We ran r2SCAN on Mg2Hg in Pnma and found that its ⟨q_Bader⟩(Mg) is 1.46 e and its ⟨q_Bader⟩(Hg) is -2.92 e.
We ran r²SCAN+rVV10 on Ba₄In₅Bi₆ in #36 and found that its band center ε_6s − E_F of occupied Bi states is -10.98 eV, its electron occupation of the 6p subshell per bismuth atom is 3.8 and its band center ε_6p − E_F of occupied Bi states is -2.51 eV.
When Na₂TlLaBr₆ in #146 is calculated with r²SCAN+rVV10, the valence-band separation E_v1 − E_v2 is 0.61 eV.
When Sc6AlSb2 in P-62m is calculated with r2SCAN, the C_abs/V of a small sphere in water (400–700 nm) is 17 μm²/μm³ and the C_abs/V of a small sphere in water (700–1350 nm) is 4.9 μm²/μm³.
We ran r2SCAN on HfPd₁₂Au₆ in #148 and found that its mean atoms-in-molecules (AIM) basin volume for Hf is 12.2 Å3, its mean atoms-in-molecules (AIM) basin volume for Pd is 15.5 Å3 and its mean atoms-in-molecules (AIM) basin volume for Au is 17.3 Å3.
When Hf₅RuRh₄ in #123 is calculated with r2SCAN, the energy width ΔE of the hyperbolic window is 0.00 eV and the avg. Im ε_inter for λ from 800 to 2500 nm is 21.
We ran r2SCAN on MoNi₁₄Pt in #38 and found that its total magnetic moment per atom is 0.5 Bohr magnetons per atom.
When Ba₁₁P₁₀ in #139 is calculated with r²SCAN+rVV10, the electron occupation of the 5p subshell per barium atom is 6.0, the band center ε_5p − E_F of occupied Ba states is -13.74 eV, the electron occupation of the 3p subshell per phosphorus atom is 4.5 and the band center ε_3p − E_F of occupied P states is -2.13 eV.
When Cs5KI6 in C2/m is calculated with r²SCAN+rVV10, the V/N is 54 A^3/atom.
We ran r2SCAN on Zr₄RuIr₃ in #139 and found that its avg. Im ε_inter for λ from 800 to 2500 nm is 44.
We ran HSE06 on Sr₄NiRuO₈ in #65 and found that its calculated E_gap is 1.2 eV.
When ScSbSe in #129 is calculated with r2SCAN, the V_zz(Sc) is -1.32 ×10²¹ V/m², the electric field gradient asymmetry η at the scandium nucleus is 0.00, the Sc quadrupolar coupling magnitude is 7.01 MHz, the frequency of the uppermost Sc NQR line is 1.50 MHz, the V_zz(Sb) is -28.7 ×10²¹ V/m² and the electric field gradient asymmetry η at the antimony nucleus is 0.00.